compound, symmetry, functional, mean polar LO phonon energy [meV]
Cu2ZrSe2S, "C2/m, monoclinic", r²SCAN, 26
Cu2MgTiS4, "I-42m, tetragonal", r²SCAN, 46
Ba2AgSb, "Fm-3m, cubic", r²SCAN+rVV10 and r²SCAN, 15
AgAlO2, P63/mmc, r²SCAN, 67
Mg2GeO4, Fd-3m, r²SCAN, 87
Mg2Ga2Te2S3, "P-3m1, trigonal", r²SCAN+rVV10 and r²SCAN, 33
ordered Ga0.5Al0.5Sb, "R3m, rhombohedral", r²SCAN+rVV10 and r²SCAN, 33
ordered Mg0.125Cd0.875O, "P3m1, trigonal", r²SCAN, 57
Pr3Sb5O12, "I-43m, cubic", r²SCAN, 48
Zr2SeS3, C2/m, r²SCAN+rVV10 and r²SCAN, 35
TiMnIrGe, F-43m, r²SCAN, 41
ZnGeSe2, P3m1, r²SCAN+rVV10 and r²SCAN, 22
SrMg5P4, "P-3m1, trigonal", r²SCAN, 37
AgSnO(AsO4), "C2/c, monoclinic", r²SCAN, 50
Ca2GeO4, "Fddd, orthorhombic", r²SCAN, 64
SrLaAuSeS2, Cmcm, r²SCAN+rVV10 and r²SCAN, 24
m-HfO2, -, r²SCAN, 80
Ag2SiTe2Se, Cmc21, r²SCAN+rVV10 and r²SCAN, 22
SrPdWO6, "P312, trigonal", r²SCAN, 51
bowieite (Rh2S3), -, r²SCAN, 29
K2Te2, P-62m, r²SCAN+rVV10 and r²SCAN, 16
Cu4ZrS4, I-42m, r²SCAN, 26
Ga4SbAs3, P-43m, r²SCAN+rVV10 and r²SCAN, 34
Ba2HfP2N6, "R-3m, rhombohedral", r²SCAN, 56